Simulation summary

Formula, Symmetry, System, Method, Remark, Result
Cs2KHSe2O8, C2/m, -, MACE-MPA-0 (machine-learned potential), doubtful: the cell and its end members may not have kept one structure, energy relative to the composition-weighted average of Cs3HSe2O8 and K3HSe2O8 in their C2/m forms 5.046 meV per atom
HgTeCl, P-1, "two-dimensional structure, 1-layer slab", r2SCAN+D3(BJ), -, ionization potential 5.6 eV
Co3Al, P-6m2, "(11-20) facet, film 5.1 angstroms in thickness", r²SCAN, -, E_vac − EF 4.3 eV
AlB2-type hafnium diboride, P6/mmm, "Li on the Hf site (Li_Hf), 1/8 substitution", HISS, -, average DOS within approximately ±0.4 eV of the Fermi level 0.106 states/eV per atom
FrCoF3, P63/mmc, -, r2SCAN+rVV10, -, highest spin magnetic moment among all atomic sites 2.669 μ_B
RuRhZnSn, F-43m, "neutral Sn vacancy, 32-atom cell, from the pure elements", r²SCAN, doubtful, defect formation enthalpy ΔHf 4.2 eV
MgSeO4, I-4, "V substituting for Se, 1 in 8", HSE, "doubtful: the cells may be in different spin or electronic states, so their differences needn't come from the stated change", calculated largest spacing between adjacent energy levels near the Fermi level 4.308 eV; calculated energy gap between occupied and unoccupied states 0.977 eV
Mg3Zr2Ga3, Pmmm, "neutral Zr vacancy, 32-atom cell", vdW-DF-C09, -, average DOS within approximately ±0.4 eV of the Fermi level 0.370 states/eV per atom
ScAlGe, Cmcm, "(100) facet, film 9.8 angstroms in thickness", DFT-LDA, -, average DOS within approximately ±0.2 eV of the Fermi level 0.510 states/eV per atom
Ta3Mo2, I4/mmm, "(110) facet, film 4.5 angstroms in thickness", EAM (force field), -, surface energy σ 2.1 J m⁻²
calcium scandate (CaSc2O4), Cmcm, -, AM05, -, calculated largest spacing between adjacent energy levels near the Fermi level 2.735 eV; calculated energy gap between occupied and unoccupied states 2.735 eV
Pd2Al, Pnma, "Au on the Pd site (Au_Pd) (site 2 of 2), 1/16 substitution", r²SCAN, -, substitutional energy 0.6 eV
germanium(IV) sulfide (GeS2), I-42d, "Ru on the Ge site (Ru_Ge), 1/10 substitution", MACE-MPA-0 (machine-learned potential), -, substitutional energy 1.4 eV
Sr2PtPd3Si4, C222, "In on the Pd site (In_Pd) (4-fold site), 1/9 substitution", r²SCAN, -, average DOS within approximately ±0.4 eV of the Fermi level 0.421 states/eV per atom
AgBiW2O8, I-4, "neutral O interstitial, 24-atom cell", r²SCAN, -, greatest distance moved by any host atom 1.228 Å
Pt9Zn2Sn, P4/mmm, "neutral Pt vacancy (site 4 of 4), 24-atom cell, from the pure elements", HSE, doubtful: it includes the strain energy of another functional's geometry, defect formation enthalpy ΔHf 1.2 eV
Hg4Zn4SeSTe6, P1, -, GGA-PBEsol, -, energy relative to the composition-weighted average of Hg2Zn2STe3 and Hg2Zn2SeTe3 in their Cm forms -0.021 meV per atom
2H-elemental silver, -, "Zr at a substitutional site (Zr_Ag), 1/36 substitution", GGA-PBEsol, doubtful, substitutional energy 0.1 eV
InGaAl2P4, I-42m, "(100) surface, 5.6 Å film", HSE12, -, ionization potential 5.9 eV
V5Mn6Si, Cmmm, "(010) surface, 12.0 Å film", PET-OMat-S (machine-learned potential), -, surface energy σ 3.0 J m⁻²
FeCoGaSi, F-43m, "(110) facet, film 7.9 angstroms in thickness", DFT-LDA, doubtful: it includes the strain energy of another functional's geometry, surface energy σ 1.9 J m⁻²
LaCu2BiO2Se2, P4mm, "As on the Se site (As_Se) (site 2 of 2), 1/8 substitution", HSE, doubtful, total spin magnetic moment of the cell 1 μ_B
Na6S2O9, I4/mmm, "neutral O-site vacancy (V_O) (6-fold site), supercell of 34 atoms", HSE, -, average outward displacement of the defect's nearest neighbors 0.097 Å; greatest distance moved by any host atom 0.122 Å
MgSnFeF6, C2, "neutral F-site vacancy (V_F) (site 1 of 3), supercell of 27 atoms", r²SCAN, -, calculated largest spacing between adjacent energy levels near the Fermi level 0.997 eV; calculated energy gap between occupied and unoccupied states 0.916 eV